{"formula": "SrS3(100) surface", "sg": "Aea2", "case": "13.5-Å-thick slab", "xc": "HISS", "remark": "doubtful: it includes the strain energy of another functional's geometry", "surface energy σ [J m-2]": 0.30}
{"formula": "CaRhP", "sg": "I41md", "case": "(100) surface, 8.2 Å film", "xc": "HSE06", "remark": "doubtful: it includes the strain energy of another functional's geometry", "surface energy σ [J m-2]": 1.12}
{"formula": "Al3PAsSb(100) surface", "sg": "C2221", "case": "8.7-Å-thick slab", "xc": "LDA", "remark": "doubtful: it includes the strain energy of another functional's geometry", "surface energy σ [J m-2]": 1.23}
{"formula": "LiCdPSe4(100) surface", "sg": "I-4", "case": "6.2-Å-thick slab", "xc": "PBEsol", "surface energy σ [J m-2]": 0.22}
{"formula": "ordered Ge0.5Si0.5C(100) surface", "sg": "Ama2", "case": "10.6-Å-thick slab", "xc": "PBEsol", "remark": "doubtful: the cells may differ in a second way, such as a distortion that only some of them made, so their differences needn't come from the stated change", "surface energy σ [J m-2]": 0.11}
{"formula": "Nb4InC2Bi(11-20) surface", "sg": "P-6m2", "case": "4.9-Å-thick slab", "xc": "HSE06", "remark": "doubtful: it includes the strain energy of another functional's geometry", "surface energy σ [J m-2]": 1.93}
{"formula": "Pt5Cu(110) surface", "sg": "P4/mmm", "case": "3.9-Å-thick slab", "xc": "HSE06", "remark": "doubtful: it includes the strain energy of another functional's geometry", "surface energy σ [J m-2]": 2.02}
{"formula": "TaW2MoP4", "sg": "P-6m2", "case": "(11-20) surface, 8.1 Å film", "xc": "optB88-vdW", "remark": "doubtful: it includes the strain energy of another functional's geometry", "surface energy σ [J m-2]": 2.61}
{"formula": "PtAuAg2(010) surface", "sg": "C2/m", "case": "5.6-Å-thick slab", "xc": "EAM (force field)", "surface energy σ [J m-2]": 1.41}
{"formula": "clinocervantite (SbO2)", "case": "(001)-oriented surface, 3.9-Å-thick slab", "xc": "PET-OMat-S (machine-learned potential)", "surface energy σ [J m-2]": 0.73}
{"formula": "PtAg2Cu4(11-20) surface", "sg": "R3m", "case": "4.1-Å-thick slab", "xc": "N12", "remark": "doubtful: it includes the strain energy of another functional's geometry", "surface energy σ [J m-2]": 1.49}
{"formula": "IrCuZnGa(100) surface", "sg": "I-4m2", "case": "9.5-Å-thick slab", "xc": "HSE12", "remark": "doubtful: it includes the strain energy of another functional's geometry", "surface energy σ [J m-2]": 1.52}
{"formula": "Y5ZrSb6(010) surface", "sg": "C2/m", "case": "19.3-Å-thick slab", "xc": "HSEsol", "remark": "doubtful: it includes the strain energy of another functional's geometry", "surface energy σ [J m-2]": 1.18}
{"formula": "RbKBrI(110) surface", "sg": "P4/mmm", "case": "3.5-Å-thick slab", "xc": "MACE-MPA-0 (machine-learned potential)", "surface energy σ [J m-2]": 0.10}
{"formula": "ordered InP0.4Sb0.6(010) surface", "sg": "Immm", "case": "5.8-Å-thick slab", "xc": "LDA", "remark": "doubtful: it includes the strain energy of another functional's geometry", "surface energy σ [J m-2]": 0.45}
{"formula": "Gd2BiO2", "sg": "I4/mmm", "case": "(100) surface, 3.9 Å film", "xc": "r2SCAN", "surface energy σ [J m-2]": 0.94}
{"formula": "Cd2SSe", "sg": "Pmmn", "case": "(001) surface, 7.8 Å film", "xc": "HSE06", "remark": "doubtful: it includes the strain energy of another functional's geometry", "surface energy σ [J m-2]": 0.44}
{"formula": "Ga6P2As3Sb", "sg": "Cm", "case": "(010) surface, 17.9 Å film", "xc": "MACE-MPA-0 (machine-learned potential)", "surface energy σ [J m-2]": 0.53}
{"formula": "MgPb2SSe2(11-20) surface", "sg": "P3m1", "case": "10.2-Å-thick slab", "xc": "LDA", "remark": "doubtful: it includes the strain energy of another functional's geometry", "surface energy σ [J m-2]": 0.55}
{"formula": "SrPtIn", "sg": "P213", "case": "(001) surface, 3.5 Å film", "xc": "r2SCAN+SOC", "remark": "doubtful: it includes the strain energy of another functional's geometry", "surface energy σ [J m-2]": 0.82}
{"formula": "Y5Pd4Ga(110) surface", "sg": "P4/mmm", "case": "7.4-Å-thick slab", "xc": "PET-OMat-S (machine-learned potential)", "surface energy σ [J m-2]": 0.92}
{"formula": "Cu2CdGeSSe3(010) surface", "sg": "Cm", "case": "8.0-Å-thick slab", "xc": "HSE06", "surface energy σ [J m-2]": 0.44}
{"formula": "Ca4IrZn", "sg": "C2/c", "case": "(001) surface, 8.2 Å film", "xc": "r2SCAN", "remark": "doubtful: it includes the strain energy of another functional's geometry", "surface energy σ [J m-2]": 0.81}
{"formula": "VIr8(100) surface", "sg": "I4/mmm", "case": "8.1-Å-thick slab", "xc": "HSE06", "remark": "doubtful: it includes the strain energy of another functional's geometry", "surface energy σ [J m-2]": 3.34}
{"formula": "Ta4Ru", "sg": "I4/m", "case": "(100) surface, 10.8 Å film", "xc": "PET-MAD-S 1.6 (machine-learned potential)", "surface energy σ [J m-2]": 2.84}
{"formula": "Zr4CuGa", "sg": "P4/mcc", "case": "(101) surface, 8.1 Å film", "xc": "PBEsol", "surface energy σ [J m-2]": 1.80}
{"formula": "Ti3In", "sg": "Pmmn", "case": "(001) surface, 10.5 Å film", "xc": "MACE-MPA-0 (machine-learned potential)", "surface energy σ [J m-2]": 1.41}
{"formula": "Sc2GeTe(11-20) surface", "sg": "R3m", "case": "7.9-Å-thick slab", "xc": "r2SCAN", "remark": "doubtful: it includes the strain energy of another functional's geometry", "surface energy σ [J m-2]": 1.16}
{"formula": "NiCu5(10-10) surface", "sg": "P-3m1", "case": "4.3-Å-thick slab", "xc": "HSE06", "remark": "doubtful: it includes the strain energy of another functional's geometry", "surface energy σ [J m-2]": 1.52}
{"formula": "Sn5HgSe6(010) surface", "sg": "C2/m", "case": "18.8-Å-thick slab", "xc": "PBEsol", "surface energy σ [J m-2]": 0.39}
{"formula": "TiPd2(001) surface", "sg": "I4/mmm", "case": "8.6-Å-thick slab", "xc": "PBEsol", "surface energy σ [J m-2]": 1.94}
{"formula": "SrGeOSe2(100) surface", "sg": "P212121", "case": "4.6-Å-thick slab", "xc": "BEEF-vdW", "remark": "doubtful: it includes the strain energy of another functional's geometry", "surface energy σ [J m-2]": 0.35}